Crystal, Symmetry, Case, Method, Remark, Result
N_O in the TiN(001)/m-ZrO2(010)/TiN(001) stack, -, "3.4 Å from the electrode's outer plane at interface 1, in the monoclinic ZrO2, at a site bonded to 1 Ti + 2 Zr, 9.2×10¹³ per cm²", LAK, one site in one model; the defect moves or rebonds away from this site, Bader electrons gained by the electrode from the defect -0.35; charge state of the N atom by Bader charge partitioning -1.70 e
N_O in a-Ga2O3, -, "at an O site originally bonded to Ga at 1.81 Å, Ga at 1.89 Å, Ga at 1.90 Å", DD-PBE0, "a learned potential made the glass; not checked against measurements, and a related check on crystals missed; one site in one model", charge-state transition level (+/-) under the CBM 1.92 eV; charge-state transition level (+/-) referenced to the VBM 3.05 eV
freestanding polar orthorhombic (Pmn2_1) HfO2 (101) slab with 6 cation layers, -, "indexed on a 3.4 × 5.1 × 3.8 Å cell, 1×2 cell, with 1 × (O²⁻ added on the positive face and O²⁻ taken off on the negative face) per 52 Å² cell", HSE06 on r²SCAN+rVV10 geometries, this method missed its lab check; it may have no barrier to the lower form; only metastable; the k-mesh can miss a band edge, "IP (bulk VBM, P⁺ surface) 9.65 eV; ionisation energy from the bulk band edge (polarisation's negative face) 9.01 eV"
gaseous Ga(NH2)2, -, name: diamidogallium, ωB97M-V without VV10//ωB97X-D3(BJ), not checked against measurements, average static electronic dipole polarizability 8.22 Å3
second transition state in the aqueous oxidation of the Si-Si bond of SiH2(OH)-Si(SiH3)(GeH3)2 (a cluster model of SiGe) by peracetic acid, -, "3 further explicit waters, etchant at 1 mol/L, multistep oxidation; at this point: Si-O forms, Si-Si breaks and O-O breaks", B3LYP-D4/C-PCM, -, d(Si–Si) for the bond to the leaving group 2.426 angstrom; imaginary-mode frequency νi (magnitude) 377 1/cm
wurtzite AlN with Li on 2.08% of the cation sites and Hf on 4.17% of the cation sites, -, "stress-free, one quasi-random Al45Hf2LiN48 cell", r²SCAN+rVV10, -, effective coordination of N atoms 4.0; mean N bond length 1.898 angstrom
Os, P63/mmc, "H migration by the interstitial mechanism, at the highest saddle for diffusion in three dimensions, H next to 3 Os", r2SCAN meta-GGA, "rough, from a coarse k-mesh", V_rel 3.5 Å3
β-Si3N4 (0001) with surface densities of 6.0 nm⁻² for NH2 and 6.0 nm⁻² for NH, -, "Cl atom (in ClHSi; bonded to Si; accepting 2 H bonds from N) of the adsorbed product of the step N-H* + N-SiHCl2* → (N)2SiHCl* + HCl (earlier: SiHCl3 binds at N-H and loses Cl as HCl), coverage 0.67 per nm²", PBEsol ΔSCF on r²SCAN+rVV10 geometries, "its lab check passed, but had no case like this; the product may have lower forms", "Cl 2p3/2 binding energy (referenced to the vacuum level of the adsorbate-free surface, calibrated to one measured line) 203.44 eV"
[Mg(C2H3O2)(H2O)5]+ in aqueous media, -, "octahedral, singlet, ligand bound by 1 carboxyl O; ligand, in any protonation state: acetate", B3LYP-D4/C-PCM with no outer waters, -, largest harmonic wavenumber 3842 1/cm
F interstitial in amorphous In-Ga-Zn-O (In:Ga:Zn = 2:1:3), -, "charge -1, as a fluoride ion, with F bonded to Ga at 1.86 Å, In at 2.23 Å", r2SCAN meta-GGA, a learned potential made the glass, highest harmonic frequency from a partial Hessian of the defect atoms only 488 1/cm; Bader charge of that F -0.80 e
"H-transfer step from adsorbed CH3C(O)NCH to the Ru(10-15) surface, CH3C(O)NCH* → CH3C(O)NC* + H*", -, -, RPBE//rev-vdW-DF2, -, energy barrier for the surface reaction from the adsorbed initial state 0.45 eV
gas-phase reaction Rh(allyl)3 + NH3 → Rh(allyl)2(NH2) + propene, -, -, r²SCAN-D4//PBE0-D3(BJ), not checked against measurements; the barrier from the reactants' complex may be much higher, "Δ‡H (one step, 298 K, from separated reactants) 130.2 kJ mol⁻¹"
aqueous-phase ligand exchange [Ni(H2O)6]²⁺ + NO3⁻ → [Ni(NO3)(H2O)5]⁺ + H2O, -, "ligand, in any protonation state: nitrate", r²SCAN-D4/SMD//B3LYP-D4 with no outer waters, the same calculation in ωB97M-V/SMD missed its lab check; the method's mean absolute error on like measurements is 8.8 log units, log stability constant (log₁₀ K) at 25 °C 3.9
gas-phase PtF6 + AlH3 ligand-exchange product complex before dissociation into PtHF5 and AlH2F, -, triplet, ωB97M-V//ωB97X-D3(BJ), not checked against measurements; strong spin-orbit coupling is left out, enthalpy relative to the separated reactants at 298 K -705.1 kJ mol⁻¹
diamond cubic Si, Fd-3m, "Au on Si's site next to interstitial H, charge +1, spin 1/2, about C1 symmetry, nucleus: Si with 3 Si at 2.32 to 2.39 Å and 1 Au at 2.36 Å, 4.01 Å from the atom with the most spin", DD-PBE0 on HSE06 geometries, the isotropic part lacks core polarization, Fermi-contact hyperfine coupling a for silicon-29 -7.58 MHz; A_dip(²⁹Si) (A∥ = A_iso + 2A_dip) -6.41 MHz
amorphous In-Ga-Zn oxide (In:Ga:Zn = 2:1:1), -, "H atom (of a hydroxyl; nearest O at 0.981 and 2.04 Å; its O has In at 2.15 Å (which has 5 O), In at 2.25 Å (5 O), In at 2.35 Å (4 O)) at interstitial H (charge -1; as a hydroxyl; nearest metals In at 2.5 Å, In at 2.7 Å, Zn at 2.7 Å, In at 2.8 Å and Ga at 3.0 Å)", r2SCAN meta-GGA, "such values missed their lab check, which had only other elements; a learned potential made the glass; metals trap two of the electrons, and in HSE06 such forms are almost never as stable as charge +1; includes a lasting rearrangement of the glass", ²H quadrupole coupling constant C_Q 0.249 MHz; ηQ 0.05
Rh(acac)(cod) adsorbed on Rh(111) precovered with 10.2 H per nm², -, "1.57 nm² cell, acac: acetylacetonate, cod: 1,5-cyclooctadiene", rev-vdW-DF2, -, "minimum Rh(ads)-Rh(surf) bond distance 3.08 angstrom; d(C_ads–Rh_surf), shortest 2.17 angstrom; d(O_ads–Rh_surf), shortest 2.08 angstrom; max. C-C bond length (adsorbate) 1.54 angstrom; longest Rh–O bond in the adsorbed species 2.11 angstrom; longest C–O bond in the adsorbed species 1.39 angstrom"
bixbyite Y2O3, -, "pair made of yttrium-site hafnium and oxygen-site nitrogen, charge +1, C1 symmetry, local vibrational mode: the only one, mainly a stretch of Hf-N", PBEsol at r²SCAN's lattice, "its lab check passed, but had no case like this; may lie within the host's longitudinal optical band", harmonic wavenumber 621 1/cm
an isolated pair of neutral Ti and Ag atoms, -, "lowest electronic state found, relative to the separate atoms", scalar-relativistic PBE0, not checked against measurements, interatomic potential at 0.6 Å 992.0 eV; interatomic potential at 0.7 Å 557.0 eV; interatomic potential at 0.8 Å 324.8 eV; interatomic potential at 0.9 Å 198.0 eV; interatomic potential at 1 Å 124.8 eV; interatomic potential at 1.1 Å 80.10 eV
"WSSe/WSe2 heterobilayer with AbA BaB stacking (WSSe on top, S-W-Se from bottom to top)", -, "sites lettered from the bottom, anions in capitals, strained to a common lattice", HSE06 on r²SCAN+rVV10 geometries, not checked against measurements, calculated electronic band gap 1.30 eV
SiH3N(CH3)2 adsorbed on Si-terminated IrSi(011) (axes b < a < c) precovered with 3.8 PF3 per nm², -, 1.57 nm² cell, rev-vdW-DF2, this method missed its lab check on clean surfaces; a pose with a barely broken bond is lower; an adsorbed state may be short-lived; it may split as it lands, adsorption energy relative to that on the clean surface (positive = destabilized) 0.76 eV
decomposition of adsorbed SiF3N(CH3)2 to adsorbed SiF2N(CH3)2 and adsorbed F on the silicon-terminated (10-11) face of hexagonal MoSi2, -, -, harmonic transition-state theory on rev-vdW-DF2, this method missed its lab check on barriers, "log10 kf(200 °C) in s⁻¹ 0.4; log10 kf(300 °C) in s⁻¹ 2.2; log10 kf(400 °C) in s⁻¹ 3.4; log10 kb (s⁻¹ per site, unit coverages) at 300 °C -1.7; log10 of the fraction of gas-phase collisions with the surface that lead to reaction at 300 °C -10.7"
Ga-site W near the a-Al2O3/a-InGaZnO4 interface, -, 2.4 Å into the amorphous InGaZnO4 from interface 1, HISS, one site in one model; shallow levels aren't counted, stable charge state at the VBM of amorphous InGaZnO4 3 e; stable charge q with the Fermi energy at the amorphous InGaZnO4 conduction-band edge 2 e
amorphous indium zinc oxide with an atomic In:Zn ratio of 2:1, -, "Zn atom (neighbours O at 1.92, 2.05, 2.08, 2.10 and 2.11 Å; nearest metal Zn at 2.97 Å), defect-free, quenched sample 1", HSE06 ΔSCF on r²SCAN geometries, not checked against measurements; a learned potential made the glass, zinc 2p core-level binding energy minus its mean value in the film without defects -0.56 eV